Computed values

one adsorbed Bi atom on an Au(100) substrate | PBEsol (remark: the same calculation in r2SCAN+rVV10 missed its lab check on metal adatoms) | atomic adsorption energy with respect to the isolated atom (negative means binding) -3.848 eV
thermal Mo(EtBz)2/O3/H2 ALD of Mo on Mo(321), doses: 10 Pa for 2 s then 100 Pa for 10 s then 100 Pa for 10 s, with 5 s purges, PhEt: ethylbenzene | a mean-field microkinetic model on rev-vdW-DF2 (worse than guessing on published processes) (remark: this model missed its lab check; every site acts as a step edge in the model; the precursor already loosens a ligand as it lands; the model has no sink for the precursor's carbon, so any that stays limits growth; saturation is unsure, as dense layers rebuild the surface; rests on which adsorbates are assumed to crowd each other; the precursor may go on decomposing, so the real window may end far lower; the film may be impure; by-products leave only because the model's crowding weakens their binding) | ALD window lower temperature limit, 50–400 °C scan 350 °C
amorphous SiO2 surface with 4.1 OH groups per nm², band of the Si-O stretch of OH bonded to Si (mixed with the bend of OH bonded to Si; motion of the slab's own bonds; the higher in wavenumber of 2 such; one mode per cell) at the reacting site after the step O-H* + O-MoCl4* → (O)2MoCl3* + HCl (earlier: MoCl5 binds at O-H and loses Cl as HCl), slab model with a cell area of 1.5 nm² | r2SCAN+rVV10 (remark: one small patch, and a learned potential made the glass; the product may have lower forms) | mean bond distance of the stretching bonds 1.597 Å | bond-parallel Cartesian force constant k_∥ between the two bonded atoms 31.7 eV/Å² | assigned motion's contribution to the vibrational band 44 %
baddeleyite (zirconium dioxide), nearest-neighbor La_{Zr}–Si_{Zr} pair, charge -1, C1 symmetry, local vibrational mode: the highest of 3, mainly a stretch of O-Si | PBEsol at r2SCAN's lattice (remark: its lab check passed, but had no case like this) | harm. freq. 923 1/cm
isolated V adatom on the clean, Ti-terminated TiN(111) surface | r2SCAN+rVV10 (remark: this method missed its lab check on barriers; the program warned about an electronic state; the slab's magnetism may be an artefact) | lowest hopping diffusion barrier 0.130 eV
O vacancy near the interface of Al-doped HfO2/SiO2 on Si(001), 2.3 Å into the amorphous SiO2 from interface 2, the first interface of SiO2 with HfO2, total charge 0, reaction: Si-Si + H2 → Si-H + H-Si | HISS (remark: one path at one site in one model; an end point may not be fully relaxed; not checked against measurements) | transition-state energy relative to the isolated neutral site and gas-phase H2 2.03 eV | energy change from the isolated neutral site and gaseous H2 to the final state -1.04 eV
In on Si's site near the interface of pseudomorphic Si0.75Ge0.25 on Si(001), 2.1 Å into the Si0.75Ge0.25 from interface 1, at a site bonded to 4 Si, Fermi level at the VBM of Si0.75Ge0.25, against tetragonal In and Si | HSE06 (remark: one site in one model; a hybrid's energy for a metal is a doubtful reference; not checked against measurements) | formation energy (q = -1) 1.67 eV
gas-phase reaction Pt(CH3)2(COD) + AlH(CH3)2 → PtH(CH3)(COD) + Al(CH3)3, cod: 1,5-cyclooctadiene | PBE0-D3(BJ)//ωB97X-D3(BJ) (remark: not checked against measurements) | ΔH_rxn at 298 K -39.8 kJ mol⁻¹
amorphous InGaZnO4 of low density (5.24 g/cm³), O atom (neighbours Zn at 2.02 Å (which has 4 O), In at 2.07 Å (6 O), Zn at 2.14 Å (5 O), In at 2.18 Å (4 O); 5.28 Å from the defect) at an O vacancy holding one H (charge 0; as H on metal; the missing O was bonded to 2 Ga and 1 Zn; nearest metals Ga at 1.7 Å, Zn at 2.0 Å, Ga at 2.3 Å, Zn at 3.0 Å and Zn at 3.4 Å) | LAK on r2SCAN geometries (remark: a learned potential made the glass; it may ionize in a larger cell; this form is never the stable one in HSE06) | local s spin magnetization inside the PAW sphere 0.007 electrons | l = 1 projected spin population in the atom's PAW augmentation sphere 0.075 electrons
CH3OH adsorbed on Ru(0001) precovered with 5.9 Cl per nm², 1.02 nm² cell | rev-vdW-DF2 | Bader charge on the adsorbate (net) 0.07 e | adsorption-induced work function shift Δφ -0.51 eV | highest-frequency harmonic mode of the adsorbate 3471 1/cm
hexagonal lanthana, F_{O} center, at the O site with 6 La neighbors (average distance 2.73 Å), spin moment 1 μB in the 0 charge state and 0 μB in the -1 charge state, with the -1 charge state in a metastable structure | DD-r2SCAN (remark: the host also self-traps holes; such values missed their lab check) | free-to-bound emission linewidth at 0 K (hole capture in charge state -1) 0.42 eV
rutile germania, La_{Ge} center | r2SCAN with HSE06 band edges (remark: this method missed its lab check) | max. stable charge state q 0.00 e | lowest value of q among the stable charge states -1 e
reaction Rh(EtCp)(chd)* + O* → Rh(chd)* + cyclo[C(CH2CH3)CH(O)CHCHCH]* on Rh(100), chd: 1,3-cyclohexadiene | optB88-vdW//rev-vdW-DF2 (remark: this method puts whole depositions too far uphill) | ΔE of reaction with adsorbates at infinite separation -2.09 eV
the gas-phase dissociation GaMe2(iPr-amd)⁻ → GaMe(iPr-amd) + CH3⁻, iPr-amd: N,N'-diisopropylacetamidinato | ωB97M-V//ωB97X-D3(BJ) (remark: not checked against measurements; the ion is at best metastable; a dipole-bound anion wouldn't show in this basis) | ΔE of dissociation at 0 K 2.45 eV
one adsorbed Pb atom on an Cu(111) substrate | RPBE (remark: the same calculation in r2SCAN+rVV10 missed its lab check on barriers) | lowest hopping diffusion barrier 0.037 eV
amorphous oxide with a metal composition of In:Ga:Zn = 1:1:4, H atom (neighbours Zn at 1.78 Å (which has 4 O), In at 1.92 Å (4 O), Zn at 2.00 Å (3 O); nearest O at 2.51 and 2.66 Å) at an O vacancy holding two H (charge +2; as one H on metal and a hydroxyl; the missing O was bonded to 2 In and 2 Zn; nearest metals In at 1.9 Å, Zn at 2.1 Å, Zn at 2.2 Å, Ga at 3.1 Å and In at 3.2 Å) | r²SCAN (remark: such values missed their lab check, which had only other elements; a learned potential made the glass; the sign means little, as η is near 1) | C_Q(²H) 0.040 MHz | asymmetry parameter of the nuclear quadrupole interaction 0.96
aluminum (Fm-3m), Cu-S complex (substitutional Cu and off-center substitutional S on two Al sites), supercell of 108 sites, pair distance 3.11 Å, ideal sites 2.82 Å apart, no shared host neighbours, S with 3 neighbouring Al | RPBE on rescaled r2SCAN geometries (remark: the same calculation in r2SCAN missed its lab check on indium's pairs in Cu and Ag; may include binding to the vacancy beside S; may not be converged with the k-mesh) | binding energy of the complex (positive if association is favoured) 0.028 eV
platinum dialuminide (Fm-3m), vacancy-mediated Si diffusion, replacing aluminum, with an aluminum-site vacancy as its partner | r²SCAN | net atomic charge of Si from Bader analysis, lowest-energy state 0.77 e | magnetic moment of the silicon atom in the minimum-energy configuration 0 μB | ΔV_rel (ground state) -9.0 Å³ | closest Si-Pt contact in the lowest-energy structure 2.47 Å | closest Si-Al contact in the lowest-energy structure 2.91 Å
a shorted capacitor of polar (Pca21) Hf0.5Zr0.5O2 (111) between Pt(111) electrodes, 6 cation planes thick, ordered alloy, fcc Pt strained to fit the film, abrupt single-domain model, polarization counted from cubic fluorite, with 1/2 O added and 1/2 H added for each outermost cation at its top interface, polarized toward the top interface | TASK on r2SCAN+rVV10 geometries (remark: not checked against measurements; an electrode reconstructed) | electric field in the film perpendicular to the interfaces (positive in the polarisation direction) 1.8 MV/cm
alpha-Al2O3 (R-3c), Cd on Al's site, charge +1, spin 1, about C3 symmetry, nucleus: O with 4 Al at 1.86 to 1.98 Å, 2.6 Å from the atom with the most spin, mean of 3 alike | DD-PBE0 on HSE06 geometries | isotropic hyperfine parameter a for ¹⁷O -2.53 MHz | ¹⁷O anisotropic HFCC A_aniso (A∥ = A_iso + 2A_aniso) -2.88 MHz | ¹⁷O NQCC 2.02 MHz | atomic spin population (Voronoi partitioning) 0.031 electrons
gallium nitride, Mn_{Ga} center, charge state +2, 2 unpaired electrons, free-carrier scattering neglected, defect concentration 1 × 10²⁰ cm⁻³, directionally averaged | r2SCAN + T-matrix and Boltzmann transport (remark: this method missed its lab check on dopants that give free carriers; leaves out scattering by the defect's spin or reorientation; the change in the bonds probably reaches beyond the atoms calculated) | κ_lat at room temperature with the defects modeled as pure mass disorder 220 W m-1 K-1
rhombohedral bismuth telluride, B_{Te} center, 6c site, 3 Bi and 2 Te neighbors at an average distance of 3.36 Å | r2SCAN+rVV10 with HSE06 band edges (remark: a further charge may be stable; this method missed its lab check) | max. stable charge state q 5 e
vacuum-separated HfO2 (011) slab containing 3 cation planes and constructed from the nonpolar orthorhombic structure (space group Pbcn), Miller indices referred to a 4.9 × 5.7 × 5.2 Å cell, clean surface | one-shot HSE06 on r2SCAN+rVV10 orbitals and geometries (remark: not checked against measurements; it may have no barrier to the lower form; only metastable) | surface energy per unit area (mean of both faces) 1.85 J/m^2 | relative energy ΔE referenced to monoclinic P21/c bulk 1520.6 meV per cation
4H-silicon carbide (P63mc), vanadium dopant on a Si site complexed with H in an interstitial position, 4H polytype, charge 0, spin 1, on the quasi-cubic site of Si, about Cs symmetry, nucleus: V with 1 H at 1.74 Å and 5 C at 1.97 to 2.54 Å, part of the defect and with the most spin | DD-PBE0 on HSE06 geometries (remark: not checked against measurements) | ⁵¹V quadrupolar coupling constant -5.37 MHz